DFT results

crystal & symmetry & case & method & result \\
\hline
hexagonal Y$_3$RuIn$_3$Ge$_2$ & P$\bar{6}$2m, no. 189 & - & DFT (LDA) & calculated electronic band gap 0.00 eV \\
rhombohedral YAgAl$_4$Ge$_2$ & R$\bar{3}$m, no. 166 & point defect Cu$_{Ag}$, 1 in 4 & hybrid DFT (HSE06) & electronic density of states near the Fermi level (within about 0.4 eV) 0.182 states/eV per atom \\